Q: What does HSE06@PBE give for B1 silver chloride?
A: The computed bandgap energy is 2.34 eV.
Experimentally, AgCl (Fm-3m) has a band gap of 3.2 eV (indirect).

Task: estimate the GFN1-xTB (tight binding) result for PbSi4C7 (P-6, hexagonal) (at 3 GPa).
Answer: average volume per atom 13.3 Å³ per atom

Q: What does MACE-MPA-0 (machine-learned potential) give for 8H-zinc sulphide (-3% biaxial strain in the (0001) plane)?
A: The energy relative to the unstrained structure is 18.10 meV atom⁻¹ and the avg. in-plane stress (+ = tension) is -5.014 GPa.

Task: estimate the LAK result for Co3LaSi2 (P6/mmm, hexagonal) (remark: doubtful).
Answer: electronic density of states near the Fermi level (within about 0.2 eV) 0.402 states/eV per atom

Q: What does PBE give for Mo2WTa2 (I4mm, tetragonal) (-0.75% biaxial strain in the (001) plane)?
A: The average volume per atom is 16.4 Å³ per atom.

Task: estimate the HSE06 result for ZnCdAs4 (F222, orthorhombic).
Answer: computed min. direct gap 1.454 eV

Task: estimate the HSE06@PBE result for normal spinel magnesium gallate (at 6 GPa).
Answer: computed bandgap energy 5.30 eV

Q: What does LDA give for B20 cobalt monogermanide (P213, cubic) (at 5 GPa) (remark: without LO-TO splitting)?
A: The top zone-centre optical mode is 313 cm⁻¹.

Task: estimate the PBE result for Ti2PbBaO6 (P4/mmm, tetragonal) (remark: doubtful).
Answer: CBM effective mass 0.67 m₀

Q: What does r²SCAN give for Sn4SSe7 (C2, monoclinic)?
A: The hole effective mass (harmonic mean over directions) is 0.535 m₀.

Task: estimate the PBE+D3(BJ) result for CuSnO2 (P4mm, tetragonal) (remark: doubtful: it relaxed to a cell whose proportions differ from the given one's by over 8%).
Answer: c13 26.70 GPa, c33 14.08 GPa, c44 4.28 GPa and Hill-averaged Poisson ratio 0.313

Task: estimate the PET-OMat-S (machine-learned potential) result for InAl4BN6 (P3m1).
Answer: c11 -42.14 GPa, c12 476.6 GPa, c13 95.73 GPa, c33 404.3 GPa and c44 64.37 GPa

Task: estimate the GW (G0W0@PBEsol) result for rock-salt lead selenide (Fm-3m, cubic).
Answer: computed bandgap energy 0.59 eV
Measurements on PbSe (Fm-3m) find a band gap of 0.27 eV (halite).

Task: estimate the PBEsol result for Cd2SSe (R-3m, rhombohedral).
Answer: bulk elastic modulus 77 GPa

Task: estimate the rev-vdW-DF2 result for PbSb2Te4 (R-3m, rhombohedral) (+4.5% biaxial strain in the (0001) plane) (remark: doubtful: the gap is so narrow that the bands may be crossed or inverted).
Answer: computed min. direct gap 0.053 eV

Task: estimate the PBEsol result for Ni2PdFe (Pmm2, orthorhombic) (+2.25% shear strain between [010] and [100]).
Answer: electronic density of states near the Fermi level (within about 0.2 eV) 0.792 states/eV per atom, electron spin polarization in an energy window around EF -62.48 %, maximum spin magnetic moment on a single atom 3.041 μB, energy relative to the unstrained structure 2.429 meV atom⁻¹ and σ_shear 2.927 GPa